With vdW-DF2, we obtain for TiCl4 on the bare molybdenum (110) surface (molecular adsorbate, areal density 0.89 nm⁻²) (remark: partly dissociated, with a bond stretched by over 18%; at best metastable, as a reacted form is lower in r2SCAN+rVV10) a shortest bond length between an Ti atom of the adsorbate and an Mo atom of the surface of 2.65 Å.